DFT results

When trigonal Pt5Se8Te2 in P3m1 is calculated with r2SCAN, the calculated band-gap energy is 0.0 eV.